{"formula": "PaSrK₂Se₄", "sg": "P2/m", "xc": "r²SCAN+rVV10 shifted to the HSE06 gap", "refractive index at long wavelengths": 2.10, "electronic permittivity": 4.42, "refractive index at 589 nm": 2.19, "birefringence at long wavelengths": 0.115, "birefringence at 589 nm": 0.144, "onset of direct absorption at 1 per μm [eV]": 2.55}
{"formula": "Mo₄SrO₁₂", "sg": "Im3̄m", "xc": "r²SCAN+U", "field gradient Vzz (Sr) [×10²¹ V/m²]": 0.00, "field gradient Vzz (Mo) [×10²¹ V/m²]": -2.32, "field gradient's asymmetry (Mo)": 0.00, "quadrupole coupling size (Mo) [MHz]": 1.23, "highest NQR line (Mo) [MHz]": 0.370, "field gradient Vzz (O) [×10²¹ V/m²]": 2.78}
{"formula": "Sn₂Na₆S₇", "sg": "C2/c", "xc": "HSE06 hybrid DFT", "calculated band gap [eV]": 3.21}
{"formula": "Pd₃Zr₇", "sg": "P6₃mc", "xc": "r2SCAN meta-GGA", "reflectance (450 nm) [%]": 54, "reflectance (550 nm) [%]": 55, "reflectance (633 nm) [%]": 59, "reflectance (650 nm) [%]": 60}
{"formula": "YCsGeS₃", "sg": "P2₁/m", "xc": "r²SCAN+rVV10", "mean Bader charge (Cs) [e]": 0.82, "mean Bader charge (Y) [e]": 2.02, "mean Bader charge (Ge) [e]": 0.75, "mean Bader charge (S) [e]": -1.20}
{"formula": "ScTiRhIr", "sg": "F-43m", "xc": "r2SCAN meta-GGA", "unscreened plasma energy of free electrons [eV]": 4.69, "lowest plasmon [eV]": 11.46, "plasmonic quality −ε1/ε2 at 633 nm": 0.01, "sunlight absorbed by an opaque piece [%]": 43, "daylight through a 10 nm film [%]": 33, "mean interband ε2 from 800 to 2500 nm": 33}
{"formula": "V₄PdS₈", "sg": "P6₃/mmc", "xc": "r2SCAN meta-GGA", "plasma frequency [eV]": 1.68, "rms Fermi velocity [×10⁵ m/s]": 1.98, "resistivity times mean free path [×10⁻¹⁶ Ω m²]": 36.7, "lowest plasma frequency [eV]": 1.27, "highest plasma frequency [eV]": 2.28, "resistivity times mean free path along best axis [×10⁻¹⁶ Ω m²]": 22.5}
{"formula": "K3YF6", "sg": "P21/c", "xc": "r2SCAN meta-GGA", "energy of formation [eV/atom]": -3.58}
{"formula": "Ir4PtAl5", "sg": "P4/mmm", "xc": "r2SCAN meta-GGA", "states at the Fermi level [per eV per atom]": 0.17}
{"formula": "YK₃Si₂O₇", "sg": "P6₃/mmc", "xc": "r2SCAN meta-GGA", "electrons per atom (filled shells, O 2p)": 5.2, "band centre from the valence band top (filled shells, O 2p) [eV]": -2.13}
{"formula": "Zr7Pt3", "sg": "P63mc", "xc": "r2SCAN meta-GGA", "reflectance (450 nm) [%]": 51, "reflectance (550 nm) [%]": 55, "reflectance (633 nm) [%]": 59, "reflectance (650 nm) [%]": 59}
{"formula": "NiIr5Zn6", "sg": "Cmmm", "xc": "r2SCAN meta-GGA", "states at the Fermi level [per eV per atom]": 0.51}
{"formula": "Na2AgZrF8", "sg": "Cmmm", "xc": "HSE06 hybrid DFT", "calculated least direct gap [eV]": 3.08}
{"formula": "C7H7ClO4", "sg": "P-1", "xc": "r²SCAN+rVV10", "electrons per atom (filled shells, Cl 3p)": 5.1, "band centre from the valence band top (filled shells, Cl 3p) [eV]": -3.26}
{"formula": "SnAuTi₆", "sg": "Pm3̄", "xc": "r2SCAN meta-GGA", "electrons per atom (filled shells, Sn 5p)": 3.3, "band centre from the Fermi level (filled shells, Sn 5p) [eV]": -3.19}
{"formula": "ZrSn2O6", "sg": "P-31m", "xc": "HSE06 hybrid DFT", "calculated least direct gap [eV]": 5.02, "calculated band gap with spin-orbit coupling [eV]": 5.02, "calculated least direct gap with spin-orbit coupling [eV]": 5.02}